DFT results

Ca2ZrPbO6 in C2/m was studied in r2SCAN+rVV10 (remark: doubtful: it includes the strain energy of another functional's geometry), where its formation energy equals -2.84 eV/atom.

orthorhombic K1 O2 Rb1 in Aem2 (superlattice period 1 + 1) was studied in mBEEF, where its electron effective mass equals 1.08 m_e.

Within hybrid DFT (HSE06), tetragonal Pd1 Ta2 in I4/mcm (remark: doubtful: it includes the strain energy of another functional's geometry) is found to have a formation energy of -0.15 eV/atom.

trigonal C1 Cr1 Ga1 V1 in P$\bar{3}$m1 was studied in DFT-PBEsol, where its lattice constant a equals 2.870 Å, its lattice constant c equals 12.52 Å, its density equals 6.867 g/cm³, its mean distance to the nearest neighbour equals 2.132 Å and its mean distance from Ga to its 12 nearest neighbours equals 2.756 Å.

Within PBEsol+SOC, tetragonal Co4 Fe2 Si1 Zn1 in P4/mmm (superlattice period 1 + 1) is found to have a magnetic moment of 1.24 μB/atom.

Within PET-OMAD-S+D3(BJ) (machine-learned potential), monoclinic Al2 K2 S3 Se1 in Cm is found to have a formation energy of -1.29 eV/atom.

Within DFT (r2SCAN), Cu2C2N2SeS in Pc (2 + 2 superlattice) is found to have a hole mass (harmonic mean over directions) of 0.625 m_e.

monoclinic Ge1 P1 Sb1 Zn1 in Cc was studied in MACE-MPA-0 (machine-learned potential), where its bulk modulus equals 61 GPa.

Within LAK, MgHfZr in P2/m (1 + 1 superlattice) (remark: doubtful: it includes the strain energy of another functional's geometry) is found to have a formation energy of 0.04 eV/atom.

Ag2AlGaO4 in R-3m (1 + 1 superlattice) was studied in hybrid DFT (HSE06), where its formation energy equals -1.65 eV/atom.

monoclinic Cu1 Fe1 O4 Sr2 in C2/m (superlattice period 2 + 2) was studied in DFT-PBEsol (remark: not the ground state), where its volume equals 14.8 Å³/atom.

Within RPA@r2SCAN, δ-AuSn in P63/mmc is found to have a formation energy of -0.12 eV/atom. Experiment gives it a formation enthalpy of -30.1 kJ/mol (NiAs type, 298 K).